With DFT-PBEsol, we obtain for Ti2CN (space group R-3m) a N(E) within ~0.4 eV of EF of 0.324 states/eV per atom.